First-principles data

* Cd5S3Te2 (Imm2), +0.75% (010) biaxial strain: HSE06 computed smallest direct gap 1.135 eV, energy relative to the unstrained cell 0.576 meV/atom, mean in-plane stress, positive in tension 0.572 GPa
* Mg4Pb4Te3SSe4 (P1): r2SCAN computed band gap 1.0 eV
* SnBr2 (Pnma), -3% uniaxial strain along [001]: rev-vdW-DF2 electron effective mass 0.51 m_e
* Nb6C (P-31m): MACE-MPA-0 (machine-learned potential) lowest optical phonon at the zone centre (negative if imaginary) -30.85 cm⁻¹